1. Nb6InS8 (space group P3), neutral In-on-S antisite (site 4 of 4), 30-atom cell: r2SCAN+SOC density of states within about 0.4 eV of the Fermi level 0.338 states/eV per atom
2. HfPd6Al (space group P4/mmm), Ta on the Hf site, 1 out of 4: hybrid DFT (HSE06) density of states within about 0.4 eV of the Fermi level 0.188 states/eV per atom
3. IrWO5 (space group Pm), N substituting for O (next to 1 Ir and 1 W), 1 in 20: EV93 density of states within about 0.4 eV of the Fermi level 0.260 states/eV per atom
4. Ca3Zn8In3 (space group C2/m): hybrid DFT (HSE06) density of states within about 0.4 eV of the Fermi level 0.311 states/eV per atom
5. NiAs-type aluminium phosphide (space group P63/mmc), Li on the Al site, 1 out of 18: hybrid DFT (HSE06) density of states within about 0.4 eV of the Fermi level 0.228 states/eV per atom
6. Mg4RhAu2Ag (space group R-3m), Sn substituting for Mg (next to 3 Ag, 4 Au, 6 Mg and 1 Rh), 1 in 16: r2SCAN+SOC density of states within about 0.4 eV of the Fermi level 0.295 states/eV per atom
7. Sc4SeS3 (space group Pm-3m), neutral Se vacancy, periodic cell with 32 atoms: hybrid DFT (HSE06) density of states within about 0.4 eV of the Fermi level 0.454 states/eV per atom
8. V2WFe (space group Fm-3m), Mn on the vanadium site, 1 out of 16: DFT (PBEsol) density of states within about 0.4 eV of the Fermi level 0.859 states/eV per atom, spin polarisation near the Fermi level 12.21 %, net spin moment of the cell 2.685 μB, largest spin moment on one atom 1.540 μB
9. Ti5Nb5Mo2 (space group C2/m), neutral Ti on the Nb site (next to 4 Nb and 10 Ti), periodic cell with 36 atoms: rev-vdW-DF2 density of states within about 0.4 eV of the Fermi level 1.473 states/eV per atom
10. Zr5NbC5 (space group C2/m): BLYP density of states within about 0.4 eV of the Fermi level 0.350 states/eV per atom
11. In3LaY2Ga3 (space group Amm2): rVV10 density of states within about 0.4 eV of the Fermi level 0.584 states/eV per atom
12. Sc2RuPd (space group P4/mmm): WC (remark: doubtful) density of states within about 0.4 eV of the Fermi level 0.346 states/eV per atom
13. NiAgCu2In8 (space group C222), Cd on the Cu site (next to 8 In and 2 Ni), 1 out of 6: DFT (r2SCAN) density of states within about 0.4 eV of the Fermi level 0.376 states/eV per atom
14. B2 NiMn (space group Pm-3m): DFT (PBEsol) density of states within about 0.4 eV of the Fermi level 0.795 states/eV per atom, spin polarisation near the Fermi level -43.08 %, largest spin moment on one atom 3.419 μB
15. Sr2Cu3Ga4Ge (space group P-4m2), Sn on the Ge site, 1 out of 4: DFT (PBEsol) density of states within about 0.4 eV of the Fermi level 0.392 states/eV per atom
16. PdIn6 (space group P4/mmm): r2SCAN+SOC density of states within about 0.4 eV of the Fermi level 0.430 states/eV per atom
17. Ba3MnN3 (space group P63/m): DFT (PBEsol) density of states within about 0.4 eV of the Fermi level 0.506 states/eV per atom, spin polarisation near the Fermi level 45.93 %, largest spin moment on one atom 0.737 μB
18. Sc2Co6B (space group Fm-3m), neutral Sc vacancy, periodic cell with 36 atoms: DFT (r2SCAN) density of states within about 0.4 eV of the Fermi level 0.716 states/eV per atom, spin polarisation near the Fermi level -74.69 %, net spin moment of the cell 21.88 μB, largest spin moment on one atom 1.297 μB
19. Hf5CdSi4 (space group Imma), dopants far apart: DFT (r2SCAN) density of states within about 0.4 eV of the Fermi level 0.492 states/eV per atom, interaction energy of the pair (negative for attraction) 0.486 eV
20. Ti3IrO (space group I4/mcm), Sb on the Ir site, 1 out of 8: PBEsol+U density of states within about 0.4 eV of the Fermi level 0.739 states/eV per atom
21. YNi4Zn8 (space group C2/m), Pt substituting for Ni, 1 in 8: rMS-RPBEl density of states within about 0.4 eV of the Fermi level 0.488 states/eV per atom
22. Sc10Ga3As3 (space group P-62m), Ti on the Sc site (next to 3 As, 3 Ga and 2 Sc), 5% Ti substitution: DFT (r2SCAN) (remark: doubtful: the average over energy may be far from the value at the Fermi level itself, and can even change the other way) density of states within about 0.4 eV of the Fermi level 0.675 states/eV per atom
23. V2Al (space group I4/mmm), neutral B interstitial, periodic cell with 27 atoms: vdW-DF-cx density of states within about 0.4 eV of the Fermi level 0.882 states/eV per atom
24. Mg3CuAl3Ge2 (space group P31m), Ni on the Ge site, 1 out of 6: r2SCAN-L density of states within about 0.4 eV of the Fermi level 0.267 states/eV per atom